Computed values

Y$_{3}$ScPt$_{4}$Ag$_{4}$ in Cm, monoclinic by PET-MAD-S 1.6 (machine-learned potential) → volume per atom 19.7 Å³ per atom
Y$_{3}$ZrO in Pm$\bar{3}$m, cubic, neutral Zr vacancy defect (VZr), 40 atoms/cell by PBEsol → electronic density of states near the Fermi level (within about 0.4 eV) 1.052 states/eV per atom
ThCrS$_{3}$ (0 0 1) surface in Pnma, orthorhombic, d$_{slab}$ = 8.8 Å by HISS (remark: not the ground state; doubtful) → calculated electronic band gap 1.36 eV
HfZr$_{3}$Ta$_{4}$Nb$_{4}$ in Cm, monoclinic by PET-OMat-S (machine-learned potential) → volume per atom 19.6 Å³ per atom
YGa$_{5}$Al in P4/mmm, tetragonal, neutral Ga-on-Y antisite defect (GaY), supercell size: 28 atoms, reference: pure elements by r2SCAN → ΔE$_{f}$ 2.93 eV
RuCo$_{2}$Al (1 1 0) surface in Fm$\bar{3}$m, cubic, d$_{slab}$ = 8.2 Å by HSE06 → magnetization M 1.29 μB per atom
Hf$_{3}$VS$_{4}$Se$_{4}$ in Pm, monoclinic, two-dimensional (2D) nanosheet, layer count 1 by BEEF-vdW (remark: doubtful: it includes the strain energy of another functional's geometry) → E$_{form}$ -1.22 eV per atom
Ge7Si4C3 in R3m, neutral Si vacancy (site 4 of 4), 42-atom cell, from the pure elements by r2SCAN → ΔE$_{f}$ 2.55 eV
Ga5AlPSb5 in P1, neutral Li interstitial, 24-atom cell, from the pure elements by HSE06 (remark: doubtful: it includes the strain energy of another functional's geometry) → ΔE$_{f}$ 0.01 eV
Sc$_{4}$GaC$_{2}$Sb (11$\bar{2}$0) surface in P$\bar{6}$m2, hexagonal, d$_{slab}$ = 5.0 Å by vdW-DF3-opt2 (remark: doubtful: it includes the strain energy of another functional's geometry) → surface energy γ 1.68 J/m2
ZrPdGe (0 1 0) surface in P2$_{1}$/m, monoclinic, d$_{slab}$ = 7.9 Å by PBEsol → surface energy γ 2.19 J/m2
Hf$_{2}$Ti$_{2}$N$_{3}$ in C2/m, monoclinic by r2SCAN → electronic density of states near the Fermi level (within about 0.2 eV) 0.421 states/eV per atom
Hf$_{5}$TiC$_{2}$N$_{4}$ in C2/m, monoclinic by r2SCAN → unit cell dimension a 16.52 angstrom, b-axis lattice constant 3.189 angstrom, cell length c 5.547 angstrom, angle β between the conventional lattice vectors a and c 109.2 deg
FeRh$_{5}$Ga$_{4}$ (1 1 0) surface in P4/mmm, tetragonal, d$_{slab}$ = 6.3 Å by PBEsol → surface energy γ 1.70 J/m2
Ta$_{4}$Nb$_{5}$ (1 0 0) surface in I4/mmm, tetragonal, d$_{slab}$ = 19.7 Å by SOGGA (remark: doubtful: it includes the strain energy of another functional's geometry) → surface energy γ 2.77 J/m2
ordered K$_{0.8}$Na$_{0.2}$At in R$\bar{3}$m, rhombohedral, neutral At vacancy defect (VAt) (site 2 of 3), 30 atoms/cell by r2SCAN (remark: doubtful: the moment doesn't fit the electron count, so bands are partly filled on this k-mesh) → net spin magnetic moment per cell 0.799 μ_B, largest local magnetic moment (spin contribution) 0.021 μ_B
CsAuNH$_{3}$ in C2/c, monoclinic, K at the Cs position (KCs), sublattice concentration 1/8 by HSE06 → calculated largest eigenvalue gap in the neighborhood of the Fermi level 0.892 eV, calculated energy gap between occupied and unoccupied states 0.892 eV
RuB (ruthenium monoboride) in I4$_{1}$md, tetragonal, (1 1 0) facet, d$_{slab}$ = 5.0 Å by PBEsol → electronic density of states near the Fermi level (within about 0.2 eV) 0.882 states/eV per atom
RuO2 in Pa-3, N substituting for O, 1 in 32 by HSE06 (remark: doubtful: it includes the strain energy of another functional's geometry) → energy of substitution 2.82 eV
EuAgP in P6$_{3}$/mmc, hexagonal, Sb at the P position (SbP), sublattice concentration 1/8 by HSE06 → electronic density of states near the Fermi level (within about 0.4 eV) 0.038 states/eV per atom, near-E$_{F}$ spin polarization 88.34 %, net spin magnetic moment per cell 56 μ_B, largest local magnetic moment (spin contribution) 6.954 μ_B
CoNi$_{2}$, (0001) surface slab, approx. thickness: 12 Å, orientation: {111} (parent cubic basis), substitution: Pt for outermost Ni by LDA → WF 5.57 eV
LiMgPdSn-type CrFeCoGe (1 1 0) surface, d$_{slab}$ = 8.0 Å by PBEsol (remark: doubtful) → electronic density of states near the Fermi level (within about 0.2 eV) 1.046 states/eV per atom, near-E$_{F}$ spin polarization 57.65 %, largest local magnetic moment (spin contribution) 2.365 μ_B
IrPt$_{3}$Sb$_{8}$ in R$\bar{3}$, rhombohedral by PBEsol (remark: doubtful) → electronic density of states near the Fermi level (within about 0.4 eV) 0.406 states/eV per atom
Sc$_{3}$Ru$_{2}$Co in C2/m, monoclinic, Fe at the Ru position (FeRu), sublattice concentration 1/8 by MACE-MPA-0 (machine-learned potential) → energy of substitution 1.05 eV